First-principles data

Task: estimate the r2SCAN + harmonic transition-state theory result for a C dangling bond (backed by three Si) near the interface of SiO2 on the polar faces of 4H-SiC (model 3) (0.7 Å into the 4H-SiC from interface 2, the C face, (000-1), of 4H-SiC against SiO2, total charge 0, reaction: C-H → bare C + H in a nearby bond) (remark: one path at one site in one model; the bonds that change differ from those named; only H's modes are counted; no tunnelling; the same calculation in HSE06 missed its lab check).
Answer: kinetic isotope effect on the forward rate, hydrogen over deuterium (at 125 °C) 3.4, kinetic isotope effect on the forward rate, hydrogen over deuterium (at 400 °C) 2.2, kinetic isotope effect on the reverse rate, hydrogen over deuterium (at 125 °C) 3.2 and kinetic isotope effect on the reverse rate, hydrogen over deuterium (at 400 °C) 2.1